Simulation summary

- MnMo5Ru2C4N4 (space group P3m1, #156), near pair: HSE06 hybrid DFT density of states N(E) averaged over approximately EF ± 0.4 eV 0.367 states/eV per atom
- Sc3Sn5 (space group P-62m, #189): DFT (PBEsol) volume 23.5 Å³/atom
- RbKCl2 (110) (space group Fm-3m, #225), 5.4 Å thin film: DFT (PBEsol) electron affinity χ 1.26 eV
- La3GaC (space group C2/m, #12): TM (remark: doubtful: it includes the strain energy of another functional's geometry) heat of formation -0.32 eV atom⁻¹